First-principles data

DFT-r2SCAN gives cubic SiC (space group F-43m) ((111)[1-10] shear loading, all other σ_ij = 0) a strain normal to the plane (at 42% shear strain) of -0.6 %.
RPBE//rev-vdW-DF2 gives the reaction Ni(CH3CH(CH2)CH3)(tmeda)Cl* → Ni(tmeda)Cl* + CH3CH(CH2)CH3* on Al/Ni-terminated NiAl(110) (tmeda: tetramethylethylenediamine) (remark: this method puts whole depositions too far uphill) a reaction energy (each species adsorbed separately) of -0.38 eV.